We ran transition-state theory on HSE06-D3(BJ)//r2SCAN+rVV10 with a ωB97M-V cluster correction on the reaction O-AlMe2* + glycol → O-AlMe(OCH2CH2OH)* + CH4 (co-reactant's ligand exchange; following O-H* + AlMe3 → O-AlMe2* + CH4; the grafted Al is bonded to one O and one OH of the surface) on α-cristobalite SiO2(101) with 4.9 single silanols per nm² (1.63 nm² cell) (remark: r2SCAN+rVV10 missed its lab check on barriers) and found that its decadic logarithm of the unimolecular rate constant (s⁻¹) for reaction of the adsorbed complex at 100 °C is 0.8, its decadic logarithm of the unimolecular rate constant (s⁻¹) for reaction of the adsorbed complex at 200 °C is 3.1, its decadic logarithm of the unimolecular rate constant (s⁻¹) for reaction of the adsorbed complex at 300 °C is 4.6 and its decadic logarithm of the unimolecular rate constant (s⁻¹) for reaction of the adsorbed complex at 400 °C is 5.6.